Simulation summary

| formula | space group | functional | result |
|---|---|---|---|
| triclinic MgMn5Cr(PO4)6 | P1 | r²SCAN+U | 3d orbital population per Mn atom (occupied states) 5.0; normalized first moment of the occupied Mn 3d projected density of states about the VBM -3.13 eV; 3d orbital population per Cr atom (occupied states) 4.0; normalized first moment of the occupied Cr 3d projected density of states about the VBM -2.38 eV; 3p orbital population per P atom (occupied states) 1.0; normalized first moment of the occupied P 3p projected density of states about the VBM -5.85 eV |
| ScNbO4 | Cmmm | DFT (r2SCAN) | B/G 2.07; longitudinal wave speed c_L 8.42 km s⁻¹; v_t 4.56 km s⁻¹; mean sound velocity v_m 5.09 km s⁻¹; characteristic Debye temperature Θ 664 K; κ_min 1.9 W/m·K |
| monoclinic V-Rh compound V3Rh7 | C2/m | DFT (r2SCAN) | R at λ = 450 nm 73 %; R at λ = 550 nm 72 %; R at λ = 633 nm 71 %; R at λ = 650 nm 71 % |
| monoclinic Tl3Bi2AsTe6 | C2/m | r²SCAN+rVV10 | formation energy relative to the convex hull 14 meV atom⁻¹; cohesive energy E_c 2.78 eV/atom; density ρ 7.81 g/cm³; formation energy E_f calculated with spin–orbit coupling (SOC) -0.201 eV/atom |
| orthorhombic Ba-Ag compound BaAg3 | Pmmn | DFT (r2SCAN) | N(E_F) 0.38 per eV per atom |
| orthorhombic Y-Ag-Al compound Y2AgAl | Pmma | DFT (r2SCAN) | real part of the dielectric function at 633 nm -0.20; dielectric loss factor ε″ at 633 nm wavelength 20 |
| monoclinic lutetium titanium oxide Lu2Ti2O7 | C2/m | r²SCAN + SOC | spin-splitting energy ΔE (VB) 0.00 meV; spin-splitting parameter α of the valence band 0.00 eV Å; conduction band spin-splitting energy 0.00 meV; coefficient α of the linear-in-k spin splitting in the conduction band 0.00 eV Å |
| Cr2MnCo5 | I4/mmm | DFT (r2SCAN) | ρλ along the worst axis 40.2 ×10⁻¹⁶ Ω m² |
| monoclinic Ba-Rh-Pd-Ag compound Ba8RhPd2Ag | P2/m | DFT (r2SCAN) | ρλ along the worst axis 117 ×10⁻¹⁶ Ω m² |
| monoclinic KCe2Te4Se2 | C2/m | r²SCAN+rVV10 | shortest Te–Te distance 2.76 Å; NN Ce–Se separation 2.91 Å; NN K–Te separation 3.59 Å |
| orthorhombic copper silicide Cu3Si | Pmmm | DFT (r2SCAN) | R at λ = 450 nm 61 %; R at λ = 550 nm 65 %; R at λ = 633 nm 67 %; R at λ = 650 nm 68 % |
| monoclinic NH4B11O16(OH)2 | C2/c | hybrid DFT (HSE06) | calculated min. direct gap 7.67 eV; calculated band gap in the presence of spin-orbit coupling 7.67 eV |